DFT results

With RPBE ΔSCF on r²SCAN+rVV10 geometries, we obtain for a surface Ru atom (bonded to 6 Al and 4 Ru, and to Br of the adsorbate; level with the adsorbate-free surface's top heavy atom; one of 3 alike) beside reacted SiBr4 (split into BrSi (on Ru), 2 × Br (on Al and Ru) and Br (on Ru)) on clean (110) surface of RuAl (coverage 1.00 per nm²) (remark: its lab check passed, but had no case like this; other products may be lower) a Ru 3d5/2 core-level shift with respect to the substrate line of 0.05 eV.